Simulation summary

YLaInSn (space group No. 216) by HSE06 hybrid DFT → calculated band gap 0.0 eV
LaTaC2 (space group No. 166) by HSE06 hybrid DFT → calculated band gap 0.0 eV
ZrNbCO (space group No. 123) by HSE06 hybrid DFT → calculated band gap 0.0 eV
SrMgPtGe2 (space group No. 119), ε_biax = +2.25% in the (001) plane by HSE12 → calculated band gap 0.0 eV
LaFeGe3 (space group No. 107), ε_biax = -2.25% in the (001) plane by r²SCAN+SOC → calculated band gap 0.0 eV
hafnium(IV) nitride (space group No. 12) by r²SCAN0 → calculated band gap 2.8 eV; vs experimental value: Hf3N4 (cubic Th3P4 type, I-43d): band gap 1.8 eV (nearly direct; spectroscopy combined with theory, soft X-ray spectroscopy)
ordered AlAs0.4Sb0.6 (space group No. 166), ε_biax = -3% in the (11-20) plane by optB86b-vdW → calculated band gap 0.0 eV
PNSe (space group No. 145) by DSH → calculated band gap 3.0 eV